Relaxed structures from a DFT study of Nb on W's site next to interstitial H in WS2 (P63/mmc); 2H polytype, at the measured lattice

They can include metastable forms, forms that only their symmetry keeps from distorting, and reference structures, such as a clean host or a free molecule. Many lattices were held, and may come from another functional. Learned potentials proposed many of the starting structures, and made any amorphous part.

A supercell with the defect (1 H, 1 Nb, 48 S and 23 W atoms), relaxed in r2SCAN:
73
Lattice="-9.459 5.4612 0 -9.459 -5.4612 0 3.153 0 12.323" pbc="T T T"
S -7.878 -4.557 1.517
S -12.608 -1.826 1.517
S -9.455 -1.827 1.517
S -6.303 -1.827 1.516
S -3.147 -1.826 1.517
S -14.184 0.905 1.517
S -11.031 0.904 1.517
S -7.879 0.903 1.516
S -4.725 0.904 1.514
S -1.571 0.903 1.518
S -9.455 3.635 1.517
S -6.301 3.635 1.516
W -9.454 -3.648 3.082
W -6.301 -3.647 3.081
W -14.183 -0.916 3.081
W -11.03 -0.916 3.081
W -7.878 -0.917 3.081
W -4.724 -0.917 3.079
W -1.571 -0.917 3.083
W -12.607 1.815 3.081
W -9.453 1.814 3.081
W -6.301 1.814 3.079
W -3.148 1.814 3.081
W -7.877 4.544 3.081
S -7.877 -4.557 4.645
S -12.607 -1.826 4.645
S -9.455 -1.825 4.646
S -6.301 -1.826 4.645
S -3.15 -1.825 4.645
S -14.184 0.905 4.645
S -11.031 0.906 4.645
S -7.877 0.905 4.644
S -4.726 0.904 4.644
S -1.572 0.905 4.647
S -9.453 3.635 4.646
S -6.301 3.635 4.645
S -9.403 -3.627 7.649
S -1.577 -0.952 7.649
S -3.209 1.834 7.648
S -6.293 -3.632 7.675
S -14.198 -0.897 7.673
S -11.035 -0.871 7.662
S -7.872 -0.897 7.672
S -4.731 -0.906 7.678
S -12.615 1.825 7.674
S -9.456 1.826 7.674
S -6.319 1.829 7.675
S -7.881 4.555 7.678
W -7.861 -4.548 9.242
H -11.035 -2.684 9.241
W -12.641 -1.799 9.242
W -9.43 -1.798 9.242
W -6.304 -1.812 9.242
W -3.159 -1.822 9.242
W -14.185 0.918 9.242
W -11.036 0.934 9.242
W -7.888 0.917 9.242
W -4.753 0.913 9.242
Nb -1.577 0.879 9.242
W -9.455 3.639 9.242
W -6.309 3.649 9.242
S -9.402 -3.626 10.836
S -6.293 -3.632 10.809
S -1.577 -0.951 10.835
S -14.198 -0.897 10.811
S -11.035 -0.87 10.822
S -7.872 -0.897 10.812
S -4.731 -0.905 10.806
S -12.615 1.826 10.81
S -9.456 1.826 10.81
S -6.319 1.829 10.809
S -3.209 1.834 10.836
S -7.881 4.556 10.806

A supercell with the defect (1 H, 1 Nb, 48 S and 23 W atoms), relaxed in HSE06:
73
Lattice="-9.459 5.4612 0 -9.459 -5.4612 0 3.153 0 12.323" pbc="T T T"
S -7.878 -4.557 1.529
S -12.607 -1.826 1.529
S -9.454 -1.827 1.529
S -6.302 -1.827 1.528
S -3.147 -1.826 1.529
S -14.183 0.905 1.529
S -11.03 0.904 1.529
S -7.878 0.903 1.529
S -4.724 0.904 1.527
S -1.571 0.903 1.53
S -9.454 3.635 1.529
S -6.3 3.635 1.528
W -9.453 -3.648 3.082
W -6.3 -3.647 3.081
W -14.183 -0.916 3.081
W -11.03 -0.916 3.081
W -7.877 -0.917 3.081
W -4.724 -0.917 3.079
W -1.57 -0.917 3.082
W -12.606 1.815 3.081
W -9.453 1.814 3.081
W -6.3 1.814 3.079
W -3.147 1.814 3.081
W -7.876 4.544 3.081
S -7.877 -4.557 4.633
S -12.607 -1.826 4.633
S -9.454 -1.826 4.633
S -6.301 -1.826 4.633
S -3.149 -1.826 4.633
S -14.183 0.905 4.633
S -11.03 0.905 4.633
S -7.877 0.905 4.632
S -4.725 0.904 4.632
S -1.572 0.905 4.635
S -9.453 3.635 4.633
S -6.3 3.634 4.632
S -9.404 -3.627 7.663
S -6.294 -3.632 7.687
S -1.577 -0.953 7.662
S -14.199 -0.897 7.685
S -11.036 -0.871 7.676
S -7.872 -0.897 7.683
S -4.732 -0.906 7.69
S -12.615 1.826 7.686
S -9.456 1.826 7.686
S -6.318 1.829 7.687
S -3.209 1.834 7.662
S -7.881 4.555 7.69
W -7.861 -4.548 9.242
H -11.036 -2.685 9.241
W -12.642 -1.797 9.242
W -9.43 -1.797 9.242
W -6.305 -1.811 9.242
W -3.16 -1.823 9.242
W -14.186 0.918 9.242
W -11.037 0.934 9.242
W -7.887 0.917 9.242
W -4.753 0.913 9.242
Nb -1.578 0.877 9.242
W -9.455 3.638 9.242
W -6.309 3.649 9.242
S -9.404 -3.626 10.822
S -6.294 -3.632 10.797
S -1.577 -0.952 10.823
S -14.199 -0.896 10.8
S -11.035 -0.87 10.808
S -7.872 -0.896 10.801
S -4.732 -0.905 10.794
S -12.615 1.826 10.798
S -9.456 1.826 10.798
S -6.318 1.829 10.797
S -3.208 1.835 10.822
S -7.881 4.556 10.794

A supercell with the defect (1 H, 1 Nb, 48 S and 23 W atoms), relaxed in PBEsol:
73
Lattice="-9.459 5.4612 0 -9.459 -5.4612 0 3.153 0 12.323" pbc="T T T"
S -7.876 -4.561 1.517
S -12.605 -1.83 1.516
S -9.453 -1.831 1.516
S -6.3 -1.83 1.515
S -3.145 -1.83 1.516
S -14.182 0.901 1.516
S -11.029 0.901 1.516
S -7.877 0.9 1.516
S -4.723 0.9 1.514
S -1.569 0.9 1.517
S -9.453 3.631 1.516
S -6.299 3.631 1.515
W -9.452 -3.651 3.082
W -6.299 -3.651 3.081
W -14.181 -0.92 3.081
W -11.028 -0.92 3.081
W -7.875 -0.921 3.081
W -4.722 -0.921 3.08
W -1.569 -0.92 3.082
W -12.605 1.811 3.081
W -9.451 1.81 3.081
W -6.298 1.81 3.08
W -3.146 1.81 3.081
W -7.875 4.54 3.081
S -7.875 -4.561 4.646
S -12.605 -1.83 4.646
S -9.453 -1.829 4.646
S -6.299 -1.829 4.646
S -3.147 -1.829 4.646
S -14.182 0.901 4.645
S -11.029 0.902 4.646
S -7.875 0.901 4.645
S -4.724 0.9 4.645
S -1.57 0.901 4.648
S -9.452 3.632 4.647
S -6.299 3.631 4.645
S -1.579 -0.949 7.649
S -3.21 1.837 7.65
S -9.406 -3.624 7.65
S -6.295 -3.628 7.674
S -14.202 -0.893 7.672
S -11.037 -0.87 7.664
S -7.872 -0.893 7.67
S -4.732 -0.902 7.677
S -12.616 1.829 7.673
S -9.459 1.829 7.673
S -6.321 1.833 7.674
S -7.884 4.559 7.677
W -7.863 -4.543 9.242
H -11.037 -2.686 9.241
W -12.646 -1.795 9.242
W -9.429 -1.795 9.242
W -6.305 -1.807 9.242
W -3.16 -1.819 9.242
W -14.187 0.922 9.242
W -11.038 0.937 9.242
W -7.89 0.922 9.242
W -4.755 0.919 9.242
Nb -1.579 0.882 9.242
W -9.458 3.642 9.242
W -6.312 3.653 9.242
S -9.406 -3.623 10.834
S -6.295 -3.627 10.81
S -14.202 -0.892 10.813
S -11.037 -0.869 10.82
S -7.872 -0.892 10.814
S -4.731 -0.901 10.807
S -1.579 -0.948 10.835
S -12.616 1.83 10.812
S -9.458 1.83 10.812
S -6.321 1.834 10.81
S -3.21 1.838 10.834
S -7.884 4.56 10.807

A supercell with the defect (1 H, 1 Nb, 48 S and 23 W atoms), relaxed in RPBE:
73
Lattice="-9.459 5.4612 0 -9.459 -5.4612 0 3.153 0 12.323" pbc="T T T"
S -7.877 -4.56 1.5
S -12.606 -1.829 1.5
S -9.454 -1.83 1.5
S -6.301 -1.829 1.5
S -3.146 -1.829 1.5
S -14.183 0.902 1.5
S -11.03 0.902 1.5
S -7.877 0.901 1.5
S -4.723 0.902 1.498
S -1.57 0.901 1.501
S -9.453 3.632 1.5
S -6.3 3.632 1.499
W -9.453 -3.65 3.082
W -6.299 -3.65 3.081
W -14.182 -0.92 3.081
W -11.029 -0.919 3.081
W -7.876 -0.92 3.081
W -4.723 -0.92 3.079
W -1.569 -0.92 3.082
W -12.605 1.812 3.081
W -9.452 1.811 3.081
W -6.299 1.811 3.079
W -3.146 1.811 3.081
W -7.875 4.541 3.081
S -7.876 -4.56 4.662
S -12.606 -1.829 4.662
S -9.454 -1.828 4.662
S -6.3 -1.828 4.662
S -3.148 -1.828 4.662
S -14.183 0.902 4.662
S -11.03 0.903 4.662
S -7.876 0.902 4.661
S -4.724 0.901 4.661
S -1.571 0.902 4.664
S -9.452 3.632 4.662
S -6.3 3.632 4.661
S -9.408 -3.625 7.634
S -11.036 -0.871 7.648
S -1.578 -0.948 7.633
S -3.206 1.836 7.634
S -6.295 -3.629 7.658
S -14.201 -0.894 7.656
S -7.872 -0.894 7.655
S -4.731 -0.903 7.661
S -12.615 1.828 7.657
S -9.458 1.828 7.657
S -6.319 1.832 7.658
S -7.884 4.558 7.661
W -7.863 -4.544 9.242
H -11.036 -2.686 9.241
W -12.646 -1.796 9.242
W -9.428 -1.795 9.242
W -6.305 -1.808 9.242
W -3.159 -1.819 9.242
W -14.187 0.922 9.242
W -11.037 0.936 9.242
W -7.888 0.921 9.242
W -4.753 0.917 9.242
Nb -1.578 0.88 9.242
W -9.458 3.642 9.242
W -6.312 3.652 9.242
S -9.408 -3.625 10.85
S -6.295 -3.628 10.826
S -14.201 -0.893 10.829
S -11.036 -0.871 10.837
S -7.872 -0.893 10.83
S -4.731 -0.902 10.823
S -12.616 1.829 10.827
S -9.458 1.829 10.828
S -6.319 1.833 10.826
S -7.884 4.559 10.823
S -1.578 -0.947 10.851
S -3.206 1.836 10.85
